| compound | space group | case | functional | result |
|---|---|---|---|---|
| TiAlAs (titanium aluminum arsenide) | Fdd2, No. 43 | +1.2% (001) biaxial strain | optB88-vdW | average DOS within approximately ±0.2 eV of the Fermi level 0.363 states/eV per atom; E(ε) − E(0) 4.053 meV per atom; mean in-plane stress (negative in compression) 3.433 GPa |
| rock-salt tantalum monocarbide | - | - | r²SCAN | average DOS within approximately ±0.2 eV of the Fermi level 0.305 states/eV per atom; mean magnitude of the group velocity on the Fermi surface 9.979 10⁵ m/s |
| ordered Hf0.25Ti0.75Si | Pmmm, No. 47 | - | GGA-PBE | average DOS within approximately ±0.2 eV of the Fermi level 0.524 states/eV per atom |
| PdSi (palladium monosilicide) | P213, No. 198 | - | GGA-PBEsol | average DOS within approximately ±0.2 eV of the Fermi level 0.321 states/eV per atom |
| ordered BaSi1.5Ge0.5 | Imm2, No. 44 | uniaxially strained by +3% along [010] | LDA+SOC | average DOS within approximately ±0.2 eV of the Fermi level 0.329 states/eV per atom |
| intermetallic AlAg | Pm-3m, No. 221 | - | WC | average DOS within approximately ±0.2 eV of the Fermi level 0.452 states/eV per atom; mean magnitude of the group velocity on the Fermi surface 8.581 10⁵ m/s |
| Ta2VC3 (tantalum vanadium carbide) | Immm, No. 71 | -0.75% (100) biaxial strain | LDA | average DOS within approximately ±0.2 eV of the Fermi level 0.411 states/eV per atom; E(ε) − E(0) 2.883 meV per atom; mean in-plane stress (negative in compression) -5.509 GPa |
| Si5C3Ge2 | P3m1, No. 156 | - | SCAN | average DOS within approximately ±0.2 eV of the Fermi level 0.201 states/eV per atom |